First-principles data

the reaction SiIOH* → OH* + SiI* on Ru/Si-terminated CsCl-type RuSi(110) by rev-vdW-DF2 (remark: the saddle has no imaginary mode on a rigid slab) => O-Si distance in the transition state (breaking bond) 3.24 Å, net Bader charge on the adsorbate in the transition state -0.44 e, zero-point correction to the forward barrier -0.01 eV
elementary step Si(CH3)2(OC(CH3)(CHC(CH3)(O)))* → Si(CH3)2* + acac* over Mo(110), acac: acetylacetonate by rev-vdW-DF2 => O-Si distance in the transition state (breaking bond) 2.37 Å, magnitude of the transition state's imaginary frequency (rigid slab) 83 cm-1, net Bader charge on the adsorbate in the transition state -1.67 e, zero-point correction to the forward barrier -0.02 eV
splitting of surface-bound SiOC(CH3)(CHC(CH3)(O)) into surface-bound acac and one Si adatom on the (111) face of Ni, acac: acetylacetonate by rev-vdW-DF2 => O-Si distance in the transition state (breaking bond) 2.31 Å, magnitude of the transition state's imaginary frequency (rigid slab) 127 cm-1, net Bader charge on the adsorbate in the transition state -0.24 e, zero-point correction to the forward barrier -0.03 eV
cleavage of surface-bound SiO into adsorbed O and Si atoms on the Al-terminated (110) facet of γ-TiAl by rev-vdW-DF2 (remark: the saddle has no imaginary mode on a rigid slab) => O-Si distance in the transition state (breaking bond) 1.99 Å, net Bader charge on the adsorbate in the transition state -2.34 e, zero-point correction to the forward barrier -0.02 eV
SiH2OC(CH3)(CHC(CH3)(O))_ads → acac_ads + SiH2_ads on IrSi(011) (Si termination, b < a < c), acac: acetylacetonate by rev-vdW-DF2 (remark: the saddle is mainly another motion than the bond's breaking) => O-Si distance in the transition state (breaking bond) 1.89 Å, magnitude of the transition state's imaginary frequency (rigid slab) 17 cm-1, net Bader charge on the adsorbate in the transition state -0.25 e, zero-point correction to the forward barrier -0.06 eV
elementary step SiH2OCH(CH2N(CH3)2)(CH3)* → SiH2* + dmap* over Ni-terminated δ-Ni2Si(100) in the b < a < c setting, dmap: 1-dimethylamino-2-propoxide by rev-vdW-DF2 (remark: a much lower path may exist) => O-Si distance in the transition state (breaking bond) 2.24 Å, magnitude of the transition state's imaginary frequency (rigid slab) 116 cm-1, net Bader charge on the adsorbate in the transition state -0.31 e, zero-point correction to the forward barrier -0.05 eV
SiIOC(CH3)(CHC(CH3)(O))_ads → acac_ads + SiI_ads on PtSi(011) (Si termination, b < a < c), acac: acetylacetonate by rev-vdW-DF2 (remark: a much lower path may exist) => O-Si distance in the transition state (breaking bond) 2.71 Å, magnitude of the transition state's imaginary frequency (rigid slab) 84 cm-1, net Bader charge on the adsorbate in the transition state -0.57 e, zero-point correction to the forward barrier -0.08 eV
SiH2OCH(CH3)2(a) → CH3CH(CH3)O(a) + SiH2(a) on the Si-terminated (111) surface of TiSi2 with the C54 structure by rev-vdW-DF2 => O-Si distance in the transition state (breaking bond) 2.69 Å, magnitude of the transition state's imaginary frequency (rigid slab) 25 cm-1, net Bader charge on the adsorbate in the transition state -0.82 e, zero-point correction to the forward barrier -0.05 eV
splitting of surface-bound SiOC(CH3)(CHC(CH3)(O)) into surface-bound acac and one Si adatom on the (111) face of Cu, acac: acetylacetonate by rev-vdW-DF2 => O-Si distance in the transition state (breaking bond) 2.55 Å, magnitude of the transition state's imaginary frequency (rigid slab) 81 cm-1, net Bader charge on the adsorbate in the transition state -0.31 e, zero-point correction to the forward barrier -0.03 eV
surface reaction SiH2OH_ads → SiH2_ads + OH_ads on Mo3Si(110), Si termination by rev-vdW-DF2 => O-Si distance in the transition state (breaking bond) 2.49 Å, magnitude of the transition state's imaginary frequency (rigid slab) 74 cm-1, net Bader charge on the adsorbate in the transition state -0.87 e, zero-point correction to the forward barrier -0.01 eV
the reaction SiH3OCH3* → CH3O* + SiH3* on Si-terminated TaSi2(10-12) by rev-vdW-DF2 => O-Si distance in the transition state (breaking bond) 2.45 Å, magnitude of the transition state's imaginary frequency (rigid slab) 29 cm-1, net Bader charge on the adsorbate in the transition state -1.16 e, zero-point correction to the forward barrier -0.02 eV
reaction SiOCH(CH2N(CH3)2)(CH3)* → dmap* + Si* on Ni/Si-terminated NiSi(010) (axes b < a < c), dmap: 1-dimethylamino-2-propoxide by rev-vdW-DF2 => O-Si distance in the transition state (breaking bond) 1.73 Å, magnitude of the transition state's imaginary frequency (rigid slab) 97 cm-1, net Bader charge on the adsorbate in the transition state 0.11 e, zero-point correction to the forward barrier -0.02 eV
OSiO* → SiO* + O* on the Si-terminated tetragonal MoSi2(112) surface by rev-vdW-DF2 => O-Si distance in the transition state (breaking bond) 2.25 Å, magnitude of the transition state's imaginary frequency (rigid slab) 75 cm-1, net Bader charge on the adsorbate in the transition state -2.05 e, zero-point correction to the forward barrier -0.05 eV
the reaction SiH2OH* → SiH2* + OH* on Ru(10-15) by rev-vdW-DF2 (remark: the barrier may be far too high, as the path may not begin at the reactant's lowest pose) => O-Si distance in the transition state (breaking bond) 2.41 Å, magnitude of the transition state's imaginary frequency (rigid slab) 209 cm-1, net Bader charge on the adsorbate in the transition state -0.08 e, zero-point correction to the forward barrier 0.00 eV
SiH2OC(CH3)(CHC(CH3)(O))(ads) → acac(ads) + SiH2(ads) on CoSi(100) (Co/Si-terminated), acac: acetylacetonate by rev-vdW-DF2 (remark: further bonds break past the saddle) => O-Si distance in the transition state (breaking bond) 2.55 Å, magnitude of the transition state's imaginary frequency (rigid slab) 75 cm-1, net Bader charge on the adsorbate in the transition state -1.23 e, zero-point correction to the forward barrier -0.08 eV
reaction SiO* → O* + Si* on Si-terminated CoSi2(111) by rev-vdW-DF2 => O-Si distance in the transition state (breaking bond) 2.51 Å, magnitude of the transition state's imaginary frequency (rigid slab) 152 cm-1, net Bader charge on the adsorbate in the transition state -0.95 e, zero-point correction to the forward barrier -0.03 eV
cleavage of adsorbed SiHOC(CF3)(CHC(CF3)(O)) into surface-bound hexafluoroacetylacetonate and SiH on the (111) face of iridium, hfac: hexafluoroacetylacetonate by rev-vdW-DF2 => O-Si distance in the transition state (breaking bond) 2.41 Å, magnitude of the transition state's imaginary frequency (rigid slab) 182 cm-1, net Bader charge on the adsorbate in the transition state 0.28 e, zero-point correction to the forward barrier -0.01 eV